Computed values

Calculations on the O atom (of those within 4 Å) whose 1s level changes most at an O vacancy holding one H (charge +1) in a-InGaZnO (In:Ga:Zn = 4:1:1) with LAK on r2SCAN geometries (remark: such values missed their lab check; a learned potential made the glass; some sites include a lasting rearrangement of the glass) yield a size of the quadrupole coupling C_Q of ¹⁷O (mean over the 3 sites where it's bonded to 3 In and 1 Zn) of 1.98 MHz and a size of the quadrupole coupling C_Q of ¹⁷O (mean over the 4 sites where it's bonded to 4 In) of 1.96 MHz.
Calculations on a hydroxyl's O at interstitial H (charge -1; with two electrons trapped on metals) in amorphous oxide of Ga and Zn in the atomic ratio 1:1 with r2SCAN meta-GGA (remark: such values missed their lab check; a learned potential made the glass; some sites may ionize in a larger cell; most sites include a lasting rearrangement of the glass) yield a size of the quadrupole coupling C_Q of ¹⁷O (mean over 33 sites) of 5.54 MHz, a size of the quadrupole coupling C_Q of ¹⁷O (lowest of 33 sites) of 2.77 MHz, a size of the quadrupole coupling C_Q of ¹⁷O (highest of 33 sites) of 7.21 MHz, a scatter (1σ) of the size of the quadrupole coupling C_Q of ¹⁷O (over 33 sites) of 1.27 MHz, a size of the quadrupole coupling C_Q of ¹⁷O (mean over the 12 sites where it's bonded to 1 Ga and 1 Zn) of 6.15 MHz and a size of the quadrupole coupling C_Q of ¹⁷O (mean over the 8 sites where it's bonded to 1 Ga and 2 Zn) of 5.15 MHz.